Computed values

HSE run on Au2AgZn4 (space group R-3m), (10-11) surface, 11.1 Å film finished: calculated energy band gap = 0.00 eV
r2SCAN+SOC run on orthorhombic PtSi, (110) surface, 6.1 Å film finished: calculated energy band gap = 0.00 eV; vs measured: bulk PtSi (B31, Pnma): band gap = 0 eV (a metal, no gap)
HSE run on MgAg3Ga3 (space group R-3m), (11-20) surface, 8.3 Å film finished: calculated energy band gap = 0.00 eV
MS0 run on BaZnAl3 (space group I-4m2, No. 119) finished: calculated energy band gap = 0.00 eV
HSE run on RbKBi2O4 (space group C2, No. 5), (100) surface, 6.5 Å film finished: calculated energy band gap = 3.40 eV
HISS run on Rb2LiRhH6 (space group P-3m1, No. 164) finished: calculated energy band gap = 5.14 eV
r2SCAN+rVV10 run on KAgC2 (space group P4/mmm, No. 123), (110) surface, 12.0 Å film finished: calculated energy band gap = 2.59 eV
HSE run on WReSn (space group I4/mmm, No. 139) finished: calculated energy band gap = 0.00 eV
HSE run on LaPdAuGe2, (100) slab, about 9 Å thick (on the ordered crystal's own axes), with Ag for the outermost Au finished: calculated energy band gap = 0.00 eV
r²SCAN run on YRh2Sn (space group I4/mmm, No. 139), (100) surface, 6.7 Å film finished: calculated energy band gap = 0.00 eV
SCAN run on ZnCdV2O7 (space group C2, No. 5) finished: calculated energy band gap = 2.65 eV
HSE run on Zr2TiMoSe8 (space group C2/m, No. 12), two-dimensional (2D) nanosheet, 1 layer finished: calculated energy band gap = 0.00 eV